Calculated properties

r²SCAN+U predicts that the orthorhombic scandium chromite (121) surface [Pnma, No. 62] (O termination above 2 O, O, O, Sc and Sc, from the bulk band edges) has an ionization potential of 6.20 eV.
HSE06 gives the monoclinic lithium triniobate (10$\bar{1}$) surface [P2$_{1}$/c, No. 14] (4 O termination above Nb, from the bulk band edges) an ionization potential of 9.10 eV.
HSE06 predicts that the trigonal Y$_{6}$MnGe$_{2}$S$_{14}$ (10$\bar{1}$0) surface [P3, No. 143] (S termination above S and Y, from the bulk band edges) has an ionization potential of 6.18 eV.
r²SCAN+U gives the triclinic Mg$_{3}$Fe$_{4}$V$_{6}$O$_{24}$ (021) surface [P$\bar{1}$, No. 2] (half a layer of O termination above O, O, O, O, half a layer of O and O, from the bulk band edges) an ionization potential of 8.20 eV.
As measured, Cu2O (Pn-3m) has an ionisation energy of 5.15 eV (photoemission threshold). r2SCAN gives the orthorhombic cuprous oxide (021) surface [Cmcm, No. 63] (half a layer of Cu termination above Cu and O, from the bulk band edges) an ionization potential of 4.88 eV.
r2SCAN predicts that the monoclinic Sr$_{2}$Cu$_{2}$HfS$_{5}$ (31$\bar{1}$) surface [C2/m, No. 12] (Cu termination above SrS, from the bulk band edges) has an ionization potential of 3.91 eV.
r²SCAN+rVV10 gives the (010) surface of C4H3KN2O4 [C2/c] (ending in O over H, from the bulk band edges) an ionization potential of 5.99 eV.
r2SCAN gives the orthorhombic MgZnO$_{2}$ (010) surface [Pna2$_{1}$, No. 33] (MgZnO$_{2}$ termination above MgZnO$_{2}$, pattern: 1 of 2 that end so, from the bulk band edges) an ionization potential of 6.12 eV.
HSE06 gives the monoclinic silver tellurate (001) surface [C2/c, No. 15] (half a layer of Ag termination above O, from the bulk band edges) an ionization potential of 6.61 eV.
r2SCAN gives the tetragonal Ba$_{6}$Fe$_{8}$S$_{15}$ (100) surface [I4/m, No. 87] (half a layer of Ba termination above 2 S, from the bulk band edges) an ionization potential of 4.22 eV.
r²SCAN+U predicts that the (0001) surface of CaFe2O(BO3)2 [R32] (ending in half a plane of Ca over O3B, from the bulk band edges) has an ionization potential of 4.93 eV.
HSE06 gives the monoclinic Cu$_{2}$HgGeSeS$_{3}$ (110) surface [Cm, No. 8] (half a layer of Hg termination above S, from the bulk band edges) an ionization potential of 5.59 eV.
r²SCAN+rVV10 predicts that the tetragonal MgCdTe$_{2}$ (110) surface [I$\bar{4}$2d, No. 122] (MgCdTe$_{2}$ termination above MgCdTe$_{2}$, from the bulk band edges) has an ionization potential of 5.86 eV.
HSE06 predicts that the orthorhombic AgGaTeS (011) surface [I2$_{1}$2$_{1}$2$_{1}$, No. 24] (Ag termination above Te, from the bulk band edges) has an ionization potential of 5.62 eV.
HSE06 predicts that the (100) surface plane of orthorhombic BaBiO(BO$_{3}$) [Pnma, No. 62] (BiO$_{3}$B termination above O, from the bulk band edges) has an ionization potential of 7.21 eV.
HSE06 gives the monoclinic C$_{4}$H$_{4}$CdN$_{4}$O$_{6}$ (001) surface [P2$_{1}$/c, No. 14] (O (out of CHO) termination above O, N (out of HN), O (out of HO) and O, from the bulk band edges) an ionization potential of 9.28 eV.
HSE06 predicts that the monoclinic magnesium perchlorate (010) surface [P2$_{1}$/c, No. 14] (O termination above Cl and O, from the bulk band edges) has an ionization potential of 10.92 eV.
HSE06 gives the (111) surface of BaSrCa2Te4 [P2/m] (ending in BaSrCa2Te4 over BaSrCa2Te4, from the bulk band edges) an ionization potential of 4.78 eV.
HSE06 predicts that the O3-nickel dioxide (0001) surface (O termination above Ni, from the bulk band edges) has an ionization potential of 9.46 eV.
HSE06 predicts that the double perovskite Ba$_{2}$NiMoO$_{6}$ (111) surface (half a layer of Ni termination above BaO$_{3}$, from the bulk band edges) has an ionization potential of 5.51 eV.
r²SCAN+rVV10 gives the orthorhombic cesium selenocyanate (001) surface [Pnma, No. 62] (Se termination above Cs, from the bulk band edges) an ionization potential of 5.38 eV.
HSE06 predicts that the hexagonal InGaO$_{3}$ (0001) surface (half a layer of GaO termination above O, from the bulk band edges) has an ionization potential of 8.00 eV.
r²SCAN+rVV10 gives the orthorhombic BaTm$_{2}$S$_{4}$ (100) surface [Pnma, No. 62] (Ba termination above S, from the bulk band edges) (remark: 4f levels left out) an ionization potential of 4.49 eV.
HSE06 gives the monoclinic DyMoO$_{4}$Cl (100) surface [C2/m, No. 12] (O termination above Cl and Mo, from the bulk band edges) (remark: 4f levels left out) an ionization potential of 9.68 eV.